Computed values

Ba3Al2MoO9 in P-3m1, no. 164 | r²SCAN | ρ_calc 6.323 g/cm³ | mean distance to the closest neighbouring atom 2.086 angstrom | a-axis length 5.584 angstrom | length of lattice vector c 6.864 angstrom | average distance from Ba to its 12 nearest neighbors 2.796 angstrom
Ga2AlP3 in Pmm2, no. 25 | r²SCAN | ρ_calc 3.525 g/cm³ | mean distance to the closest neighbouring atom 2.363 angstrom | a-axis length 3.863 angstrom | unit-cell edge length b 11.59 angstrom | length of lattice vector c 5.457 angstrom | average distance from the P site to its 4 nearest neighbors 2.365 angstrom